migration of the N atom deeper into Rh at its (111) surface, 1.8 N atoms/nm², from the lowest-energy site within 2.15 Å below the surface to the lowest-energy site at a depth of 2.15–4.3 Å by RPBE + harmonic transition-state theory on rescaled rev-vdW-DF2 geometries and vibrations -> base-10 logarithm of the rate constant in s⁻¹ at 200 °C -13.0, base-10 logarithm of the rate constant in s⁻¹ at 300 °C -8.4, base-10 logarithm of the rate constant in s⁻¹ at 400 °C -5.2
inward diffusion of P at the Ni-terminated δ-Ni2Si(100) surface, axes b < a < c, 1.9 P atoms/nm², from its most stable site on the surface to that up to 2.15 Å deep by r2SCAN+rVV10 + harmonic transition-state theory on rescaled rev-vdW-DF2 geometries and vibrations (remark: not checked against measurements; the saddle leads to a state with a displaced host atom) -> base-10 logarithm of the rate constant in s⁻¹ at 200 °C -4.8, base-10 logarithm of the rate constant in s⁻¹ at 300 °C -1.8, base-10 logarithm of the rate constant in s⁻¹ at 400 °C 0.3
migration of atomic nitrogen into the Mo(321) stepped surface, 1.8 N atoms/nm², from the lowest-energy site within 2.15 Å below the surface to the lowest-energy site at a depth of 2.15–4.3 Å by BEEF-vdW + harmonic transition-state theory on rescaled rev-vdW-DF2 geometries and vibrations -> base-10 logarithm of the rate constant in s⁻¹ at 200 °C 0.1, base-10 logarithm of the rate constant in s⁻¹ at 300 °C 2.4, base-10 logarithm of the rate constant in s⁻¹ at 400 °C 3.9
migration of the H atom deeper into Ru at its (0001) surface, the most weakly bound atom of an adsorbed layer of 15.7 H atoms/nm² (9 per cell), with the others left on the surface, from its most stable site on the surface to that up to 2.15 Å deep, no tunneling by r2SCAN+rVV10 + harmonic transition-state theory on rescaled rev-vdW-DF2 geometries and vibrations (remark: not checked against measurements) -> base-10 logarithm of the rate constant in s⁻¹ at 200 °C 2.2, base-10 logarithm of the rate constant in s⁻¹ at 300 °C 4.1, base-10 logarithm of the rate constant in s⁻¹ at 400 °C 5.4
OSG (SiCOH) with one methyl group per three Si atoms (modeled as Si$_{30}$C$_{10}$O$_{55}$H$_{30}$), reaction Si-O + HCl → Si-Cl + H-O of one molecule with one Si-O bond, one representative site, d(Si–O) = 1.62 Å, ∠Si–O–Si = 132°, attacked Si bound to 4 O, leaving O to 2 Si by transition-state theory on r2SCAN+rVV10 (remark: not checked against measurements; the glass is a bond-switching model; may be several orders of magnitude too high; the highest of 2 saddles; no tunnelling or back reaction) -> log10 rate coefficient (s⁻¹, molecule already at the bond, 25 °C) -19.1, decadic logarithm of the rate in s⁻¹, normalised per bond, with the dissolved molecules in equilibrium with 1 bar of gas at 25 °C -20.8
inward diffusion of P at the Al-terminated γ-TiAl(110) surface, indices of the four-atom cell, 1.5 P atoms/nm², from its most stable site on the surface to that up to 2.15 Å deep by BEEF-vdW + harmonic transition-state theory on rescaled rev-vdW-DF2 geometries and vibrations (remark: not checked against measurements; the saddle leads to a state with a displaced host atom) -> base-10 logarithm of the rate constant in s⁻¹ at 200 °C -10.2, base-10 logarithm of the rate constant in s⁻¹ at 300 °C -6.3, base-10 logarithm of the rate constant in s⁻¹ at 400 °C -3.6
inward diffusion of B at the Si-terminated C54-TiSi2(111) surface, axes a < b < c, 1.5 B atoms/nm², from its most stable site on the surface to that up to 2.15 Å deep by rev-vdW-DF2 + harmonic transition-state theory (remark: not checked against measurements; the clean surface is partly reconstructed) -> base-10 logarithm of the rate constant in s⁻¹ at 200 °C 4.0, base-10 logarithm of the rate constant in s⁻¹ at 300 °C 5.6, base-10 logarithm of the rate constant in s⁻¹ at 400 °C 6.7
H-containing amorphous SiBCN (8 at.% H, simulated as Si$_{28}$B$_{24}$N$_{54}$C$_8$H$_{10}$), reaction B-N + H2O → B-OH + H-N of one molecule with one B-N bond, at one reaction site screened for a low transition-state energy, with a 1.46 Å bond, first shell of attacked B: 2 N and 1 C, of leaving N: 1 B and 2 Si at 109° and 114° from that bond by transition-state theory on r2SCAN+rVV10 (remark: not checked against measurements; the glass is a bond-switching model; this glass's gap and easiest reactions may be those of defects; may be several orders of magnitude too high; the attacked bond doesn't fully break; no tunnelling or back reaction) -> log10 rate coefficient (s⁻¹, molecule already at the bond, 25 °C) -1.4, decadic logarithm of the rate in s⁻¹, normalised per bond, with the dissolved molecules in equilibrium with 1 bar of gas at 25 °C -1.4